First-principles data

(001) twin grain boundary in monoclinic HfO2 by r2SCAN (remark: may depend on the cell's size) → radius of the largest interstitial hole, to the nearest nucleus 2.12 Å
reaction NiCp(NO)(g) + 3 H2(g) → Ni(s) + CpH(g) + NH3(g) + H2O(g) by ωB97M(2) with measured sublimation enthalpies (remark: the same calculation in ωB97M-V missed its lab check) → reaction enthalpy at 298 K -2.67 eV
clean Ir(111) surface, C atom (in C2H5; bonded to 2 H and C, and to Ir of the surface) of reacted ZnEt2 (split into C2H5Zn (on Ir) and C2H5 (on Ir)), adsorption density 0.98 nm⁻² by RPBE ΔSCF on r2SCAN+rVV10 geometries (remark: not checked against measurements; other products may be lower) → core-level C 1s binding-energy shift (relative to C bonded to 2 H, C and Zn in gaseous ZnEt2, after adding the adsorbate-free surface's work function) -1.13 eV
adsorbed AlClF2 on Al-terminated Al3Ti(110) by rev-vdW-DF2 (remark: this method missed its lab check) → adsorption energy (negative if bound) -2.19 eV, formation energy (against Al(s), HCl(g), HF(g) and H2(g)) -5.68 eV
In_Si in TiSi2(111) (C54 phase, Si termination, depth 0.6 Å), cell edges a₀ < b₀ < c₀ by rev-vdW-DF2 (remark: the clean surface is partly reconstructed) → height of In above the clean surface's top atoms 0.06 Å, displacement of In from the lattice site 0.69 Å, distance from In to the nearest Si 2.65 Å, distance from In to the nearest Ti 2.69 Å, Bader charge of In -0.14 e, largest displacement of a host atom 0.24 Å
zinc-blende Ge0.5Si0.5 [F-43m], interstitial Li atom, ordered host, 1×10²⁰ defects per cm³ in charge state +1, at 300 K, within the RTA, excluding free-carrier scattering by PBEsol (partly with r2SCAN force constants) + T-matrix and Boltzmann transport (remark: the same calculation in r2SCAN missed its lab check on dopants that give free carriers; the real, disordered material conducts heat much less well) → phonon frequency (below which 50% of the heat is carried) 1.8 THz, phonon mean free path (below which 50% of the heat is carried) 1000 nm
a shorted capacitor of polar (Pca21) Hf0.5Zr0.5O2 (001) between Ti-ended TiN(111) electrodes, 8 cation planes thick, ordered alloy, rock-salt TiN strained to fit the film, abrupt single-domain model, polarization counted from cubic fluorite, with 1/2 N added for each outermost cation at its top interface, polarized toward the top interface, planes counted from the interface that the polarization points away from by r2SCAN+rVV10 (remark: not checked against measurements) → density of states at the Fermi level in cation plane 7 0.16 per eV per cation, density of states at the Fermi level in cation plane 8 0.20 per eV per cation
bare Ru(0001), reaction Hf(NEtMe)4 → C12H31HfN4* + H* (by C-H scission; Hf(NEtMe)4 = tetrakis(ethylmethylamido)hafnium) at a full inhibitor layer of pyridine (bound by pyridine → pyridine*; 2.5 per nm²), 1.57 nm² cell, gas at 10 Pa by transition-state theory on r2SCAN+rVV10 (remark: not checked against measurements; the inhibitors move aside, over an unknown barrier; with estimated vibrations) → Arrhenius activation energy of the reaction from the adsorbed state (250 °C) 0.13 eV, log10 of the prefactor of the reaction from the adsorbed state in s⁻¹ (250 °C) 9.7, log10 of the rate constant of the reaction from the adsorbed state in s⁻¹ (250 °C) 8.5, log10 of the reverse rate constant in s⁻¹ (250 °C) 8.8, log10 of the reaction probability per collision (250 °C) -10.1
Si(100)-(2×1), with one OH and one H on each dimer, and every OH on the same side of the row, O atom (in C2HF3O2; bonded to C, and to Si of the surface) of reacted CF3COOH (inserted into a surface Si-Si bond), coverage 0.85 per nm² by HSE06 ΔSCF on r2SCAN+rVV10 geometries (remark: not checked against measurements; other products may be lower) → core-level O 1s binding-energy shift (relative to O bonded to C in gaseous CF3COOH) -2.94 eV
an O vacancy near the interface of amorphous Al2O3 on amorphous InGaZn4O7, 5.0 Å into the amorphous InGaZn4O7 from interface 2, at a site bonded to 1 Ga + 3 In + 1 Zn by HISS (remark: one site in one model; a metastable level in HSE06; the glass itself may hold the carrier; the same calculation in HSE06 missed its lab check) → transition level above valence band of amorphous InGaZn4O7 (+1/0) 2.85 eV
gaseous WF⁺, quintet, cation of: tungsten monofluoride by ωB97X-D3(BJ) → W-F distance 1.793 Å
beta-trisilicon tetranitride [P6_3/m], P–P complex (P_Si–P_Si), charge -1, spin 1/2, about C1 symmetry, nucleus: Si with 4 N at 1.72 to 1.74 Å, 2.59 Å from the atom with the most spin by HSE06 (remark: this charge is never the stable one; the isotropic part lacks core polarization) → isotropic ²⁹Si hyperfine coupling a -12.1 MHz, axial ²⁹Si hyperfine coupling b (A∥ = a + 2b) -2.06 MHz